Computed values

[r²SCAN] orthorhombic Ga7PAs2Sb4 (Imm2, No. 44), Sn replacing As (Sn_{As}) (site 2 of 2), 1 out of 4: lattice parameter a = 4.207 Å, lattice parameter b = 4.171 Å, c-axis lattice parameter = 41.82 Å, avg. dopant–NN distance (4 neighbors) = 2.604 Å, ΔV/V (per-atom volumes) = 1.884 %
[SOGGA] tetragonal BiIn (P4/nmm, No. 129), Zr replacing In (Zr_{In}), 1 out of 16: electronic DOS in a window of about ±0.4 eV centered on the Fermi energy = 0.466 states/eV per atom
[PBEsol] Cu2ZnSnSSe3 (P1), Cl substituting for S, 1 in 4: substitution energy = 0.38 eV
[r²SCAN] monoclinic MoZnO4 (P2/c, No. 13), As replacing Zn (As_{Zn}), 1 out of 4 (remark: doubtful: differences from other cells or methods may come from unequal k-meshes, smearings or other settings): highest spin magnetic moment among all atomic sites = 0.267 μB
[HSE06] hexagonal In2PtY6 (P-62m, No. 189), Pb replacing In (Pb_{In}), 1 out of 6: electronic DOS in a window of about ±0.4 eV centered on the Fermi energy = 0.965 states/eV per atom
[r²SCAN] rhombohedral CuRh3Y2 (R-3m, No. 166), Ag replacing Cu (Ag_{Cu}), 1 out of 4: electronic DOS in a window of about ±0.4 eV centered on the Fermi energy = 0.708 states/eV per atom
[r²SCAN] monoclinic ordered Sn0.4Ge0.2Si0.4 (C2/m, No. 12), As replacing Ge (As_{Ge}), 1 out of 6: substitution energy = 0.34 eV
[PBEsol] tetragonal Ni7Pd (P4/mmm, No. 123): electronic DOS in a window of about ±0.4 eV centered on the Fermi energy = 1.507 states/eV per atom, spin polarisation near the Fermi level = -63.73 %, Voigt–Reuss–Hill shear modulus = 99.73 GPa, VRH Young's modulus = 260.6 GPa, C11 = 376.2 GPa, C12 = 117.6 GPa